| compound | case | theory | remark | frozen-fragment dissociation energy for loss of neutral SiCl [eV] |
|---|---|---|---|---|
| Si(111) surface with every top-layer atom capped by a single Cl | recoil ejection of SiCl from the surface, entire SiCl fragment knocked perpendicularly away from the surface, initially held by 3 Si–Si bonds with its Si atom 2.06 Å lower than the highest atom, lateral cell area 1.15 nm², 0 K | r2SCAN+rVV10 on r2SCAN geometries | the same calculation in r2SCAN missed its lab check on differences between elements' cohesive energies | 6.44 |